Calculated properties

When the MgGa2 (0001) surface (P6_3/mmc) (13.6 Å film) is calculated with PET-OMAD-S (machine-learned potential), the surface energy is 1.3 J/m2.

When Hf2Ni2Ga (P4/mbm) is calculated with r2SCAN-L, the density of states within about 0.2 eV of the Fermi energy is 0.629 states/eV per atom.

We ran HSE06 on neutral antisite S on the Se sublattice (S_{Se}) (next to 3 Pb and 3 Sn) in Pb2Sn2SSe3 (R-3m) (32-atom cell) (remark: doubtful: the cells may differ in a second way, such as a distortion that only some of them made, so their differences needn't come from the stated change) and found that its calculated largest E_g near the Fermi energy is 0.267 eV and its calculated electronic gap between occupied and empty levels is 0.267 eV.

We ran r2SCAN on a neutral Cl self-interstitial (Cl_{i}) in K3YCl6 (R-3) (30-atom cell) and found that its total magnetic moment per cell is 1 μ_B and its maximum atom-resolved spin moment is 0.430 μ_B.

We ran HSE06 on the Mg2C3 (010) surface (C2/m) (7.0 Å film) and found that its surface energy is 0.7 J/m2.

When BaYCuNiO5 (P4mm) is calculated with PBEsol, the density of states within about 0.4 eV of the Fermi energy is 0.399 states/eV per atom.

When Cr-site Sb (Sb_{Cr}) in Nb2CrFe3 (R-3m) (1 in 4) is calculated with PBEsol, the a is 4.837 angstrom, the c-axis length is 11.56 angstrom, the average distance from the dopant site to its 6 nearest neighbors is 2.514 angstrom and the change in cell volume per atom is 3.500 %.

When the (110) surface of K2LiInAs2 (Cmce) (4.9 Å film) is calculated with HSE12s, the valence band maximum below the vacuum level is 3.5 eV.

We ran r2SCAN on a neutral Cu self-interstitial (Cu_{i}) in KCuS (P6_3/mmc) (24-atom cell) and found that its calculated largest E_g near the Fermi energy is 0.625 eV and its calculated electronic gap between occupied and empty levels is 0.133 eV.

When Mg4NiO5 (C2/m) is calculated with PBEsol, the min. optical phonon freq. at Γ (imag. as negative) is 195.4 1/cm.

When the (10-11) surface of YSi2 (P6/mmm) (13.1 Å film) is calculated with PET-MAD-S 1.6 (machine-learned potential), the surface energy is 0.7 J/m2.

We ran B3PW91 on a neutral Sc vacancy (site 2 of 4) in Sc5Al3N8 (P-4) (32-atom cell) and found that its total magnetic moment per cell is 1 μ_B and its maximum atom-resolved spin moment is 0.151 μ_B.

We ran SOGGA on Ru12Al2Ga (I4/m) and found that its atomic volume is 13 A^3/atom.

When wurtzite-stannite Cu2HgSiS4 is calculated with HSE06, the calculated largest E_g near the Fermi energy is 1.687 eV and the calculated electronic gap between occupied and empty levels is 1.687 eV.

When Fe substituting for Ir in CaMg4Ir (Pmma) (1 in 4) is calculated with r2SCAN+rVV10, the density of states within about 0.4 eV of the Fermi energy is 0.508 states/eV per atom, the near-E_F spin polarization is -3.68 %, the total magnetic moment per cell is 2.507 μ_B and the maximum atom-resolved spin moment is 2.779 μ_B.

We ran r2SCAN on an atomically thin sheet of Sn2ZnO3 (Pmn2_1) (2 layers) and found that its average electron effective mass is 0.57 m_e.

When Ti3CN2 (P4/nmm) is calculated with HSE06 (remark: doubtful: it includes the strain energy of another functional's geometry), the formation energy is -1.6 eV/atom.

We ran r2SCAN on the (110) surface of ScIrCoGa (F-43m) (8.6 Å film) and found that its calculated E_gap is 0.0 eV.

When Y2S3 (Pnma) is calculated with LDA, the calculated E_gap is 0.5 eV. In experiments on Y2S3 (monoclinic, P21/m), the band gap is 2.58 eV.

When the (11-20) surface of MgLa2SnO6 (R-3) (8.5 Å film) is calculated with optB88-vdW, the calculated E_gap is 2.8 eV.

We ran r2SCAN on a (110) slab of MgRuGa (about 14 Å thick, with Al for the outermost Ga) and found that its E_vac − E_F is 4.3 eV.

We ran HSE06 on the Ti2Pt3Cu3 (10-10) surface (R32) (6.1 Å film) and found that its calculated E_gap is 0.0 eV.

We ran PBEsol on Zr3Rh2AuAl3 (P-62m) and found that its density of states within about 0.4 eV of the Fermi energy is 0.429 states/eV per atom.

We ran r2SCAN on a (110) slab of WCu4Al3 (about 8 Å thick, with Ta for the outermost Al) and found that its calculated E_gap is 0.0 eV.